Simulation summary

Within r²SCAN, on the structure from r²SCAN, K2Ti6O13 (potassium hexatitanate) [C2/m, No. 12] is found to have an ε∞ (r2SCAN) of 3.97. BiNbO4 (bismuth niobate) [C2/c, No. 15] was studied in r²SCAN, on the structure from HSE06, where its ε∞ (r2SCAN) equals 6.13. AgAuS [C2/m, No. 12] was studied in r²SCAN, on the structure from PBEsol, where its ε∞ (r2SCAN) equals 10.00. ZnAs2 (zinc diarsenide) [I4122, No. 98] was studied in r²SCAN, on the structure from r²SCAN+rVV10, where its ε∞ (r2SCAN) equals 14.54.